Simulation summary

FePt₂Au(112̄0) surface (space group R3̄m), film 4.1 angstroms in thickness
functional: r2SCAN
mean distance to the nearest neighbour: 2.593 Å
distance between the film's outermost nuclei: 2.885 Å
shortest distance between two atoms: 2.339 Å

Fe₁₃Co₃ (space group P4/mmm)
functional: HSE06
net magnetic moment: 2.66 μB per atom

Ag₅Se (space group P6̄2m), substitutional S impurity at the Se site, site fraction 1/6
functional: r2SCAN
lattice constant a: 5.106 Å
lattice constant c: 4.773 Å
mean distance from the doped site to its 12 nearest neighbours: 2.932 Å
change in volume per atom: -0.585 %

BaRu₂O₈ (space group C2/m)
functional: PBEsol
bulk modulus: 27 GPa

fergusonite yttrium orthotantalate (space group C2/c), substitutional vanadium impurity at the Ta site, site fraction 1/4
functional: HSE06
remark: doubtful: two programs disagree under PBEsol
substitution energy: 2.02 eV

MgSc₆Cu₅ (space group Cmmm), neutral Cu vacancy (site 3 of 3), supercell of 36 atoms
functional: HSE06
density of states within about 0.4 eV of the Fermi level: 0.564 states/eV per atom

Cu2CdGeSe2Te2 (space group C2), Fe substituting for Ge, 1 in 4
functional: PBEsol
substitution energy: 0.79 eV

ordered Cd₀.₄Zn₀.₆Te₀.₃S₀.₁Se₀.₆ (space group Pm)
functional: PBEsol
mean distance from S to its 4 nearest neighbours: 2.435 Å
mean distance from Te to its 4 nearest neighbours: 2.700 Å